[PBEsol+DMFT] tetragonal WFeNi6 in P4/mmm: largest lasting moment of a d shell in the paramagnet = 2.648 μB, largest instantaneous moment of a d shell = 2.803 μB